formula; space group; case; method; electronic density of states near the Fermi level (within about 0.4 eV) [states/eV per atom]
monoclinic Y2Al3Si2; #12; Ta_{Y}, sublattice concentration 1/8; r²SCAN; 0.269
triclinic Sc6Ge2PS3; #2; -; HISS; 0.165